First-principles data

Zn2Li2AsP in P-4m2 / PET-OMat-S (machine-learned potential) / mixing energy relative to LiZnP and LiZnAs in the F-43m structure: 5.002 meV/atom
Zn4Li4As3P in P-43m / SCAN / mixing energy relative to LiZnP and LiZnAs in the F-43m structure: 3.475 meV/atom
Zn4Li4AsP3 in P-43m / WC (remark: doubtful: it includes the strain energy of another functional's geometry) / mixing energy relative to LiZnP and LiZnAs in the F-43m structure: 3.536 meV/atom